DFT results

| crystal | system | theory | remark | result |
|---|---|---|---|---|
| interstitial hydrogen close to the interface of Al$_2$O$_3$ with the (0001) face of 4H-SiC | 3.7 Å into the amorphous Al2O3 from interface 1, the Si face, (0001), of 4H-SiC against Al2O3, bonded to 1 O at charge +1, bonded to 2 Al at charge -1 | HSE06 | one site in one model; one charge is only metastable; its depth differs with its charge; this method missed its lab check | (+1/0) charge transition level above the VBM of 4H-SiC 4.06 eV; thermodynamic charge-transition level ε(+1/0) below the conduction-band minimum of 4H-SiC -0.92 eV; (+1/0) charge transition level above the VBM of amorphous Al$_2$O$_3$ 6.01 eV; trap level (+1/0) below E$_C$ of a-Al$_2$O$_3$ -0.58 eV |
| O vacancy near the interface of SiO$_2$ on the (0001) and (000-1) faces of 4H-SiC | 4.0 Å into the amorphous SiO2 from interface 1, the Si face, (0001), of 4H-SiC against SiO2, at a site bonded to 2 Si | HISS | one site in one model; a nearby site is lower; a lower state of another sort isn't counted; the same calculation in HSE06 missed its lab check | (+2/0) charge transition level above the VBM of 4H-SiC 0.05 eV |